Within PBEsol, LaZnAlGaSn [P4mm] is found to have a density of states within about 0.4 eV of the Fermi level of 0.475 states/eV per atom.
Within MGGAC, Ga3Al3N5P [Pmm2] is found to have a density of states within about 0.4 eV of the Fermi level of 0.021 states/eV per atom.